Calculated properties

gas-phase dissociative electron attachment e⁻ + Ga(EtCp)Me2 → GaMe2⁻ + EtCp by PBE0-D3(BJ)//ωB97X-D3(BJ) (remark: not checked against measurements) => minimum energy thermochemically required for the reaction at 0 K 1.97 eV
a-In–Ga–Zn–O with cation ratio In:Ga:Zn = 1:1:2, Zn atom (bonded to 4 O; 3.03 Å from the defect) at an O vacancy holding two H (charge +2; as one H on metal and a hydroxyl; the missing O was bonded to 2 In and 2 Zn; nearest metals Zn at 1.8 Å, In at 2.1 Å, In at 2.4 Å, Zn at 3.0 Å and Ga at 3.4 Å) by r2SCAN meta-GGA (remark: not checked against measurements; a learned potential made the glass; without the cell's charged background, about 0.2 eV higher per unit of positive charge; with the core hole its sign may differ) => initial-state Zn 1s core-level binding energy shift relative to the Zn average in the defect-free film 0.26 eV, ΔEB(Zn 1s, initial state) with respect to the same site in the defect-free cell 0.22 eV